Computed values

According to r²SCAN+rVV10, Li/V co-doped zinc-blende AlN (8.33% Li and 8.33% V, as fractions of cation sites) (stress-free, Al₄₀Li₄V₄N₄₈ SQS supercell, one configuration) (remark: not checked against measurements; an electronic state is unsure) has a unit-cell edge length a of 4.384 Å.
According to RPBE//rev-vdW-DF2, SiH₂CH₃_ad on the NiSi(111) facet terminated by both Ni and Si and already bearing CH₃ at a surface density of 5.2 nm⁻² (A = 1.16 nm²) (remark: the same calculation in rev-vdW-DF2 missed its lab check on clean surfaces) has a formation energy relative to CH₄(g), SiH₄(g) and H₂(g) of 0.90 eV and a change in adsorption energy relative to the clean surface (positive = weaker binding) of 1.05 eV.
At the DD-PBE0 on HSE06 geometries level, a boron–lithium defect pair (B(Mg)–Li(Mg)) in magnesia (charge +1, spin 1/2, about Cs symmetry, nucleus: O with 6 Mg at 2.09 to 2.13 Å, 2.94 Å from the atom with the most spin, mean of 2 alike) (remark: HSE06, which gave the structure, may spread the hole too far) shows an isotropic ¹⁷O hyperfine constant A_iso of -2.21 MHz, an anisotropic ¹⁷O hyperfine coupling constant b (A∥ = a + 2b) of -4.24 MHz, a ¹⁷O quadrupole coupling constant of -0.65 MHz and a net unpaired spin inside the atomic Voronoi polyhedron of 0.022 electrons.
According to ωB97X-D3(BJ), the transition state of the gas-phase oxidative addition Rh(acac) + H2S → RhH(acac)(SH) (singlet path, step 2 of 2; acac: acetylacetonate) has a sulfur–hydrogen distance for the bond that the reaction cleaves of 1.67 Å, a Mayer bond order of the reaction's scissile S–H bond of 0.43, a Rh-S bond distance (bond that forms during the reaction) of 2.31 Å, a Rh-S Mayer bond order (bond formed by the reaction) of 0.80, a Rh-H bond distance (bond that forms during the reaction) of 1.59 Å and a Rh-H Mayer bond order (bond formed by the reaction) of 0.58.
According to TASK, O_i in the interfacial region of Si₄O₅N₂ on Si(001) (5.4 Å into the Si from interface 1, bonded to 2 Si at charge 0) (remark: one site in one model; shallow levels aren't counted) has a single stable charge state over the full range of E_F in the Si gap of 0.00 e.
At the HSE06 ΔSCF on r²SCAN+rVV10 geometries level, a C atom (bonded to 3 H and C; C-C 1.50 Å) of intact adsorbed acetylacetone (enol) on aminated m-HfO₂(001) with 3.8 bridging NH₂/nm² and 3.8 bridging OH/nm² (areal coverage of 0.95 per square nanometer) (remark: not checked against measurements; the surface is metastable, as it has a lower form; at best metastable, as a reacted form is lower) shows a C 1s core-level shift (CLS) referenced to the C atom bonded to 3 H and one C, 1.50 Å from the adjacent heavy atom, in an isolated acetylacetone molecule of -0.58 eV.
According to RPBE//r²SCAN+rVV10, bare Ir(100) following nitrogen adsorption, 3.4 × 10¹⁴ cm⁻² N added (cell area 1.18 nm²) (remark: a rebuilt layer, which a real surface needn't reach; r2SCAN+rVV10 missed its lab check on level shifts) has a work function Φ of 5.29 eV and a work function change relative to the unmodified surface of -0.11 eV.
According to HSE06 on r²SCAN geometries, a metal with a share of the trapped electrons at an O vacancy (charge 0) in amorphous In-Ga-Zn-O (In:Ga:Zn = 2:1:3) (remark: such values missed their lab check; a learned potential made the glass; some sites may ionize in a larger cell) has a gallium-71 quadrupolar coupling magnitude C_Q averaged across 7 sites where the atom is gallium of 18.4 MHz, a magnitude of the weakest ⁷¹Ga NMR quadrupolar coupling C_Q among 7 such Ga sites of 12.6 MHz, a ⁷¹Ga nuclear quadrupole coupling constant C_Q (largest absolute value, 7 sites with Ga in that position) of 26.0 MHz and a site-to-site variation (1σ) in the magnitude of the ⁷¹Ga nuclear quadrupole coupling constant C_Q among 7 gallium sites of 5.0 MHz.
According to DD-r²SCAN, beryllium at the silicon position (Be(Si)) in 3C-carborundum (μ_tot(q = 0) = 2 μB, μ_tot(q = -1) = 1 μB) (remark: the spin is unsure; the carrier changes its orbital on the way; from an extrapolated curve; such barriers missed their lab check, and real ones can be far lower) has an electron capture barrier from Marcus theory (initial charge state 0) of 1.27 eV, a classical hole capture barrier at charge -1 from the configuration coordinate diagram of 0.05 eV and an activation barrier for capture of a hole at charge -1, Marcus model of 0.01 eV.
According to HISS, Si on Hf's site with added H near the interface of amorphous HfO2 on amorphous InGaZnO4 (2.6 Å into the amorphous HfO2 from interface 1) (remark: one site in one model; shallow levels aren't counted; includes a wider rearrangement of the stack; its depth differs with its charge) has an energetically favored charge state with the Fermi level at the top of the valence band of amorphous InGaZnO₄ of 3 e and a stable charge state with the Fermi level at the conduction band minimum of a-InGaZnO₄ of 1 e.
According to r²SCAN, an O atom (bonded to 3 In; 2.67 Å from the defect) at an O vacancy holding one H (charge +1; as H on metal; the missing O was bonded to 2 In, 1 Ga and 1 Zn; nearest metals Ga at 1.9 Å, In at 2.3 Å, Zn at 2.5 Å, In at 2.7 Å and In at 3.9 Å) in amorphous In-Ga-Zn-O (In:Ga:Zn = 4:1:1) (remark: not checked against measurements; a learned potential made the glass; without the cell's charged background, about 0.2 eV higher per unit of positive charge; with the core hole its sign may differ) has an initial-state chemical shift of the O 1s binding energy from its mean in the defect-free film of -0.06 eV and an initial-state O 1s core-level shift (CLS) from the same atom's binding energy in the pristine structure of 0.08 eV.
According to LAK on r²SCAN geometries, an O atom (bonded to 3 Ga; 3.53 Å from the defect) at an O vacancy with one H 4.0 Å away (charge +1; as H on metal; the missing O was bonded to 3 Ga; the metals nearest to the vacant site are Ga at 1.7 Å, Ga at 2.1 Å, Ga at 2.4 Å, Ga at 3.0 Å and Ga at 3.4 Å) in amorphous Ga-Zn oxide (Ga:Zn = 5:1) (remark: such values missed their lab check; a learned potential made the glass; includes a lasting rearrangement of the glass) has a C_Q(¹⁷O) of 5.45 MHz.
According to HSE06, a gallium–sulfur defect pair (Ga(Si)–S(O)) in quartz (silicon dioxide) (P3₂21, No. 154) (charge 0, spin 1/2, about C1 symmetry, nucleus: O with 2 Si at 1.62 Å, 3.35 Å from the atom with the most spin) has a N_p↑ − N_p↓ in the atom's PAW sphere of 0.006 electrons.
According to harmonic transition-state theory on optB88-vdW//rev-vdW-DF2, the elementary step SiCl₃F* → SiCl₂F* + Cl* on the Si-terminated ZrSi₂(021) surface, axes c < a < b (remark: the same calculation in rev-vdW-DF2 missed its lab check on barriers; DFT didn't follow the whole path) has a log₁₀ of the forward rate constant k_f (s⁻¹) at 200 °C of 9.4, a log₁₀ of the forward rate constant k_f (s⁻¹) at 300 °C of 9.9, a log₁₀ of the forward rate constant k_f (s⁻¹) at 400 °C of 10.2, a log10 of the reverse rate coefficient in s⁻¹ per surface site at 300 °C, for unit coverages of the reacting species of -2.9 and a log10 of the reactive sticking probability at 300 °C of -2.6.
At the r²SCAN on r²SCAN+rVV10 geometries level, a surface O atom (bonded to H and Al, and to Al of the adsorbate; level with the adsorbate-free surface's top heavy atom; one of 3 alike) beside intact adsorbed AlCl3 on AlN(0001) with three OH and one H₂O per four outermost Al atoms, one on each (areal coverage of 1.00 per square nanometer) (remark: the slab has an unscreened polarization field; the surface is metastable, as it has a lower form; a bond of the surface opens) shows an initial-state Bader charge of O (no core hole) of -1.51 e, a final-state partial charge on O from Bader analysis, including the charge of the core hole of -1.00 e and a range of initial-state O 1s core-level shifts among like atoms (max − min) of 0.09 eV.
At the r²SCAN level, a regular O atom near the interface of Al2O3 on cation-terminated In0.5Ga0.5As(001) (0.5 Å into the amorphous Al2O3 from interface 1, the upper cation-terminated (001) face of In0.5Ga0.5As against Al2O3, total charge +1, reaction: H in a bond of the channel → H on the interface's O) (remark: one path at one site in one model; the bonds that change differ from those named; not checked against measurements) shows a forward activation energy of 0.84 eV.